Task: estimate the DFT (r2SCAN) result for Cs3AgSn4 in Cmcm (no spin).
Answer: calculated band gap 0.72 eV

Task: estimate the DFT (r2SCAN) result for CoTeO2F2 in I41md, no. 109.
Answer: calculated band gap 1.79 eV